DFT results

Crystal	Symmetry	System	Theory	Remark	Result
gas-phase dissociative electron attachment e⁻ + SiH2(PMe3) → SiH2⁻ + PMe3	-	-	B2GP-PLYP-D3(BJ)//ωB97X-D3(BJ)	not checked against measurements	thermochemical threshold energy at 0 K 0.67 eV
bare wurtzite ZnO(10-10)	-	reaction Hf(NEtMe)4 → Hf(NEtMe)3* + NEtMe* (dissociative adsorption), 1.34 nm² cell	rev-vdW-DF2//r²SCAN+rVV10	r2SCAN+rVV10 missed its lab check on barriers; a higher saddle may lie on the way; a lower path may exist; crowded by its periodic images; other bonds change too; the saddle covers only a later part of the step	activation barrier (from the adsorbed state) 0.71 eV; transition-state energy (relative to the separated reactants) -2.58 eV; reverse barrier (from an intermediate) 0.49 eV
gas-phase dissociative electron attachment e⁻ + TiEtCl → TiCl + C2H5⁻	-	-	ωB97M-V//ωB97X-D3(BJ)	not checked against measurements	thermochemical threshold energy at 0 K 2.79 eV
isolated neutral Ge–Sr diatomic system	-	lowest electronic state found, relative to the separate atoms	scalar-relativistic MP2	not checked against measurements	interaction energy (0.4 Å apart) 3688.7 eV; interaction energy (0.45 Å apart) 2628.3 eV; interaction energy (0.5 Å apart) 1933.9 eV; interaction energy (0.6 Å apart) 1083.6 eV; interaction energy (0.7 Å apart) 602.8 eV; interaction energy (0.8 Å apart) 358.6 eV
the reaction C2H5* → CH3CH* + H* on Si-terminated tetragonal WSi2(112)	-	-	harmonic transition-state theory on RPBE//rev-vdW-DF2	the surface itself rearranges; the barrier may be too low, as DFT didn't follow the whole path	log10 of the backward rate constant in s⁻¹ (300 °C, per site at unit coverages) 2.6
As2Se3	C2/m	W in an interstitial position	r²SCAN+rVV10 with HSE06 band edges	a lower state may be missing; spin-orbit coupling matters here, and is left out; less sure for a partly filled d or f shell; a charge may not be stable; this method missed its lab check	transition level above valence band (0/-2) 0.87 eV; transition level below conduction band (0/-2) 0.19 eV
dissociation of adsorbed Al(CH3)2I into adsorbed Al(CH3)2 and I on Mo(111)	-	-	r²SCAN+rVV10//rev-vdW-DF2	this method puts whole depositions too far uphill	reaction energy (each species adsorbed separately) -0.56 eV
gaseous InH3(NMe3)	-	name: trihydrido(trimethylamine)indium	ωB97M-V//ωB97X-D3(BJ)	not checked against measurements; the ion is at best metastable; a dipole-bound anion wouldn't show in this basis	adiabatic electron affinity (the anion is in loosely held pieces) -0.25 eV
a-Al2O3 with an OH site density of 7.2 sites/nm²	-	reaction PH3 → PH2* + H* (with the H going to the surface's O), 1.11 nm² cell	r²SCAN+rVV10	one patch of a glass that a learned potential made; other bonds change too; the slab has a lower form	length of the new H-O bond in the product 0.98 Å; length of the new P-Al bond in the product 2.38 Å
reaction IrCl* → Ir* + Cl* on Ir(111) precovered with 7.8 CO per nm²	-	1.03 nm² cell	harmonic transition-state theory on r²SCAN+rVV10//rev-vdW-DF2	the same calculation in rev-vdW-DF2 missed its lab check on clean surfaces' barriers; the layer rearranges into a higher form than its reference, and a lower one may exist	log10 of the forward rate constant in s⁻¹ (200 °C) -1.7; log10 of the forward rate constant in s⁻¹ (300 °C) 0.7; log10 of the forward rate constant in s⁻¹ (400 °C) 2.4; log10 of the backward rate constant in s⁻¹ (300 °C, per site at unit coverages) 8.0
isolated neutral W–Hg diatomic system	-	lowest electronic state found, head-on collision, by centre-of-mass energy	scalar-relativistic MP2	not checked against measurements	distance of closest approach (at 300 eV) 1.018 Å
yttrium substituting for gallium at the 180-degree domain wall on (21-30) in wurtzite GaN	-	an IDB* with a kink every 2½ cells, whose step moves those kinks, charge 0, one defect per 87 Å² of wall	r²SCAN on r²SCAN+rVV10 geometries	not checked against measurements	barrier for the wall to step through the defect (easier direction) 0.846 eV; barrier for the wall to step through the defect (harder direction) 0.860 eV; highest overall climb for the wall to pass the defect (easier direction) 1.284 eV; highest overall climb for the wall to pass the defect (harder direction) 1.366 eV; barrier for the same area of wall without the defect 1.135 eV